Simulation summary

* SiHCl3 adsorbed on a MnP-type RhSi(011) slab (axes b < a < c), Si-terminated and precovered with 10.1 F per nm², A = 1.58 nm²: rev-vdW-DF2 (remark: the surface itself rearranges; the layer rearranges into a lower form than its reference; may include a further rebuilding of the surface) maximum Cl-Si bond length within the adsorbate 2.08 Å, r(Si–H) within the adsorbate 1.47 Å